r2SCAN run on cubic SrPbAlNbO₆ (F4̄3m, #216) (remark: doubtful: the cell and its end members may not have kept one structure) finished: energy of mixing from Sr2AlNbO6 and Pb2AlNbO6 in the Fm-3m structure = -0.456 meV/atom
r2SCAN run on tetragonal BaMnGe (P4/nmm, #129), at 2 GPa (remark: doubtful: it relaxed to a cell whose proportions differ from the given one's by over 8%; without LO-TO splitting) finished: highest zone-center phonon = 220 cm-1
HSE06 run on Ba2Cd2Au4ZnCu (C222), on the lattice of Ba2Cd2Au4ZnAg finished: computed band gap = 0.00 eV
r2SCAN run on orthorhombic Zr₄CN (Cmmm, #65) finished: longest distance from Zr to its first shell of neighbours = 2.303 Å
PBEsol run on cubic Ba₃SnTe₄ (Pm3̄m, #221) finished: birefringence (extraordinary less ordinary index) = 0.000
HSE06 run on tetragonal LaPtGe₃ (I4mm, #107), +3% uniaxial strain along [001], other dimensions held finished: density of states within about 0.2 eV of the Fermi level = 0.188 states/eV per atom, energy relative to the unstrained cell = 8.634 meV/atom, uniaxial stress, positive in tension = 4.465 GPa
r2SCAN run on trigonal KAgSnF₆ (P312, #149) finished: lowest optical phonon at the zone centre (negative if imaginary) = 10.60 cm⁻¹, mean electronic relative permittivity = 2.022, long-wavelength refractive index (mean over directions) = 1.422
r²SCAN+D3(BJ)-ATM run on monoclinic CsLiMgO₂ (C2/m, #12) finished: mean electronic relative permittivity = 3.251, long-wavelength refractive index (mean over directions) = 1.803